Calculated properties

At the r²SCAN+rVV10 level, RuCp2 adsorbed on α-cristobalite SiO2(101) with 4.9 single silanols per nm² (coverage 0.61 per nm², intact) shows a deformation energy of the surface of 0.15 eV, a deformation energy of the adsorbate of 0.03 eV, an interaction energy of the deformed adsorbate and surface of -0.99 eV and a nonlocal dispersion term of the adsorption energy of -0.42 eV.
At the harmonic transition-state theory on rev-vdW-DF2 level, the reaction Nb(N(CH3)2)* + H* → Nb* + HN(CH3)2* on Si-terminated NbSi2(10-12) (remark: this method missed its lab check on barriers) shows a log10 of the forward rate constant in s⁻¹ (200 °C, per site at unit coverages) of -6.5, a log10 of the forward rate constant in s⁻¹ (300 °C, per site at unit coverages) of -3.2 and a log10 of the forward rate constant in s⁻¹ (400 °C, per site at unit coverages) of -0.8.
At the LC-ωPBE-D3(BJ)/SMD//B3LYP-D4 level, the H2SO4-induced splitting of the Si–N bond in a water-solvated silicon nitride cluster (Si(NHSiH3)2(OH)-NHSiH3) (3 further explicit waters, etchant at 1 mol/L, its parts already together, associative path) (remark: this method missed its lab check) shows a Gibbs energy of the reactant complex relative to the separated reactants (25 °C) of 1.5 kJ/mol, a Gibbs energy of the first transition state relative to the separated reactants (Si-O forms, 25 °C) of 20.3 kJ/mol, a Gibbs energy of the first intermediate relative to the separated reactants (adduct, 25 °C) of 7.5 kJ/mol, a Gibbs energy of the second intermediate relative to the separated reactants (adduct, 25 °C) of 7.1 kJ/mol, a Gibbs energy of the second transition state relative to the separated reactants (H transfer, 25 °C) of 6.1 kJ/mol and a Gibbs energy of the third intermediate relative to the separated reactants (adduct, 25 °C) of -15.1 kJ/mol.
According to CCSD(T)//ωB97X-D3(BJ), the gas-phase formation of AlH(C2H5)2 and AlH2(C2H5) from Al(C2H5)3 and AlH3 via ligand exchange (remark: not checked against measurements) has a reaction enthalpy at 298 K of 1.4 kJ/mol.
At the ωB97M-V//PBE0-D3(BJ) level, the gas-phase reaction Pt(iPr-fmd)2 → Pt(iPr-fmd) + iPr-fmd (iPr-fmd: N,N'-diisopropylformamidinato) (remark: not checked against measurements) shows a bond dissociation enthalpy at 298 K of 442.1 kJ/mol, a Gibbs energy of reaction at 298 K and 1 bar of 369 kJ/mol, a Gibbs energy of reaction at 500 K and 1 bar of 319 kJ/mol and a Gibbs energy of reaction at 700 K and 1 bar of 271 kJ/mol.
At the transition-state theory on optB88-vdW//r²SCAN+rVV10 level, the reaction HfCp(NMe2)3 → Hf(C5H5)(NMe2)2* + NMe2* (HfCp(NMe2)3 = (cyclopentadienyl)tris(dimethylamido)hafnium) at a full inhibitor layer of butylphosphonic acid (bound by BuPO3H2 → PC4H10O3* + ½ H2; 5.7 per nm²), less one molecule per cell, on bare Ru(0001) (1.57 nm² cell, gas at 10 Pa) (remark: not checked against measurements; a surface atom is drawn up, over an unknown barrier; from a constrained structure, not a true saddle; its electronic state is in doubt; the reference layer relaxed to a lower form; with estimated vibrations) shows a log10 of the rate constant of the reaction from the adsorbed state in s⁻¹ (250 °C) of -62.5.
According to transition-state theory on optB88-vdW//r²SCAN+rVV10, tricarbonyl(cycloheptatriene)molybdenum adsorbed on a full inhibitor layer of trimethoxy(propyl)silane (bound by Si(nPr)(OMe)3 → SiC5H13O2* + CH2O* + ½ H2; 2.0 per nm²), less one molecule per cell, on bare (110) face of molybdenum (1.54 nm² cell) (remark: not checked against measurements; a structure isn't fully relaxed; with estimated vibrations) has a Arrhenius activation energy of molecular desorption (250 °C) of 2.12 eV, a log10 of the rate constant of molecular desorption in s⁻¹ (150 °C) of -4.0, a log10 of the rate constant of molecular desorption in s⁻¹ (250 °C) of 0.9 and a log10 of the rate constant of molecular desorption in s⁻¹ (350 °C) of 4.2.
At the PBE0-D3(BJ)//ωB97X-D3(BJ) level, the gas-phase dissociation Pt(PMe3) → Pt + PMe3 (remark: not checked against measurements; includes a large, rough spin-orbit shift; a ground state's spin is unsure) shows a bond dissociation energy at 0 K of 3.20 eV.